DFT results

r2SCAN+U gives monoclinic MnFe4F15 in C2/c a net moment of 0.00 μB/atom.

r2SCAN meta-GGA predicts that cubic La3FeO in Pm-3m has a net moment of 0.00 μB/atom.

r2SCAN meta-GGA gives RbBr3 in Pnma a net moment of 0.00 μB/atom.

r2SCAN meta-GGA gives triclinic KLi3PbO4 in P-1 a net moment of 0.00 μB/atom.

r2SCAN+rVV10 predicts that NaGa4Br5 in Cmcm has a net moment of 0.00 μB/atom.

r2SCAN meta-GGA gives orthorhombic Ca3Pt2Cu2Si4 in Immm a net moment of 0.00 μB/atom.

r2SCANh predicts that hexagonal LiBaSb in P6_3/mmc has a net moment of 0.00 μB/atom.

DFT (PBE) gives cubic perovskite KUO3 a net moment of 0.00 μB/atom.

r2SCAN+rVV10 predicts that orthorhombic Tl4HgTe3 in Ibam has a net moment of 0.00 μB/atom.

HSEsol predicts that antiperovskite Mg3AsN in Pm-3m has a net moment of 0.00 μB/atom.

r2SCAN+rVV10 gives trigonal Zr2NBr2 in P-3m1 a net moment of 0.00 μB/atom.

r2SCAN meta-GGA gives orthorhombic RbAg2F6 in Aea2 a net moment of 0.00 μB/atom.

DFT (PBE) gives LuCo2P in Cmcm a net moment of 0.00 μB/atom.

r2SCAN+rVV10 gives CuPd2Cl6 in C2/m a net moment of 0.00 μB/atom.

r2SCAN meta-GGA predicts that cubic Hf4Os3Ir in Im-3m has a net moment of 0.00 μB/atom.

r2SCAN+rVV10 predicts that tetragonal LuO(SeH) in P4/nmm has a net moment of 0.00 μB/atom.